| Compound | Case | Method | Result |
|---|---|---|---|
| Pd (palladium) | film, in (10-10) orientation,, about 14 Å thick, with Ru for the outermost Pd | r2SCAN | density of states within about 0.2 eV of the Fermi energy 1.118 states/eV per atom; spin polarization P close to the Fermi level -55.96 %; largest local magnetic moment (spin contribution) 2.474 μ_B |
| pyrite-type silicon diphosphide | (0 0 1) face, 5.7 Å film | PBEsol | density of states within about 0.2 eV of the Fermi energy 0.108 states/eV per atom |